First-principles data

Within DFT (PBE), a two-dimensional structure of VSSe is found to have a net magnetic moment of 0.17 μB/atom. A two-dimensional structure of WMoSe3Te (uniaxial strain of +0.75% parallel to the shortest primitive vector) was studied in DFT (PBE) (remark: doubtful), where its ionization energy equals 5.25 eV. anatase-type zirconia was studied in rev-vdW-DF2 (remark: doubtful), where its hole mass (harmonic mean over directions) equals 1.835 m_e. Within PBE+rVV10L, HgSbS2 in P3m1 (with the lattice vectors of HgSbSe2) is found to have a computed band gap of 0.00 eV. Within GW (G₀W₀@PBE), RbCuTiN2 in P-4m2 is found to have a computed smallest direct gap of 1.453 eV. Within SevenNet-l3i5 (machine-learned potential), LaIn3B4O12 in R32 is found to have a lowest optical phonon at the zone centre (negative if imaginary) of -32.24 cm⁻¹. cubic cesium hexabromostannate was studied in HSEsol, where its computed smallest direct gap equals 2.327 eV. Within DFT (PBEsol), BaPbN2C2S2Cl2 in Pm (-2.4% uniaxial strain along [010]) is found to have an energy relative to the unstrained cell of 1.033 meV/atom and a uniaxial stress, positive in tension of -0.615 GPa.